ScBiO3 [Cc] by PBEsol → ΔEf -2.42 eV atom⁻¹
Zr6BSi2 [P-62m] by OFR2 → ΔEf -0.65 eV atom⁻¹
TaNiRhZn [I-4m2] by r2SCAN+rVV10 → ΔEf -0.43 eV atom⁻¹
MgPb3S3Se [R3m, rhombohedral] by HSE06 → ΔEf -0.77 eV atom⁻¹
MgBa3O4 [R-3c, rhombohedral] by PBEsol → ΔEf -2.51 eV atom⁻¹
RbBrF2 [P6_3/mmc, hexagonal] by revTPSS → ΔEf -1.80 eV atom⁻¹
SnPdMgLi [F-43m, cubic] by OFR2 → ΔEf -0.57 eV atom⁻¹
Bi2Se3 [P-3m1] by r2SCAN-L (remark: doubtful: it includes the strain energy of another functional's geometry) → ΔEf -0.43 eV atom⁻¹; vs measured: Bi2Se3 (R-3m): formation enthalpy = -140.2 kJ/mol (298 K)
MgCaSrAs2 [Cmc2_1, orthorhombic] by mBEEF → ΔEf -1.22 eV atom⁻¹
Mg2Ti3 [R-3m, rhombohedral] by MACE-MPA-0 (machine-learned potential) → ΔEf 0.23 eV atom⁻¹
ZnAg2 [Fmmm, orthorhombic] by HSE06 → ΔEf -0.05 eV atom⁻¹
In2Ge2O7 [P21/c] by AM05 (remark: doubtful: it includes the strain energy of another functional's geometry) → ΔEf -1.59 eV atom⁻¹
Sn5GeS2Se2Te2 [Cm, monoclinic] by r²SCAN → ΔEf -0.30 eV atom⁻¹
Zr3Hf2N4 [P-3m1, trigonal] by SevenNet-0 (machine-learned potential) → ΔEf -1.59 eV atom⁻¹
NaAcSeTe [R3m] by r²SCAN → ΔEf -1.83 eV atom⁻¹
BeNaP [P6_3/mmc, hexagonal] by PET-OMat-S+D3(BJ) (machine-learned potential) → ΔEf -0.47 eV atom⁻¹